A hafnium substitutional on tantalum (HfTa) (7-fold site) in Ta$_{3}$B$_{4}$ in Immm (substitution level 1/15) was studied in MGGAC, where its near-Fermi-level density of states (DOS, window half-width ≈ 0.4 eV) equals 0.248 states/eV per atom.

A scandium substitutional on titanium ($\mathrm{Sc_{Ti}}$) in TiV$_{5}$ in C2/m (substitution level 1/4) was studied in HSE, where its near-Fermi-level density of states (DOS, window half-width ≈ 0.4 eV) equals 0.898 states/eV per atom.